C6H10N2S2 (space group C2/c) | r²SCAN + SOC | SOC-corrected r2SCAN band gap 1.91 eV